Simulation summary

* Ge1 Mg3 O4 in C2/m: rev-vdW-DF2 (remark: doubtful) hole mass (harmonic mean over directions) 1.516 m_e
* Cd7 Se8 Zn1 in P3m1: DFT-PBE hole mass (harmonic mean over directions) 0.179 m_e